{"formula": "a free-standing (100) film of 8 cation layers cut from tetragonal (P42/nmc) Hf0.5Zr0.5O2", "case": "indexed on a 3.6 × 3.6 × 5.2 Å cell, Hf and Zr in alternate planes, with 3 × (O replaced by 2 F) on each face per 37 Å² cell", "xc": "r2SCAN+rVV10", "remark": "not checked against measurements; it may have no barrier to the lower form; only metastable", "mean bond length of F bound to 1 cation (at the face with the lower vacuum level) [Å]": 1.89, "mean Bader charge of F bound to 1 cation (at the face with the lower vacuum level) [e]": -0.66, "average metal–fluorine bond distance for F bonded to 2 cations on the side with the lower vacuum level [Å]": 2.18, "average Bader charge of F bonded to 2 cations at the surface with the lower vacuum level [e]": -0.76, "average metal–fluorine bond distance for F bonded to 3 cations on the side with the lower vacuum level [Å]": 2.21, "average Bader charge of F bonded to 3 cations at the surface with the lower vacuum level [e]": -0.76}